compound & space group & case & theory & bandwidth (BW) as a photodiode [GHz] & quantum efficiency η at λ = 630 nm [%] & efficiency-bandwidth product [GHz] & saturation current density J$_{sat}$ [A/cm²] \\
\hline
ZnTlAlSiAs4 & I-4 & wavelength: 630, thickness: 600, diameter: 10, bias: 0.5, gap: HSE06, bands: semilocal & a photodiode's simulation (drift-diffusion, with HSE06's gap and AMSET on r2SCAN's bands) & 51.33 & 92 & 47.44 & 10105.4 \\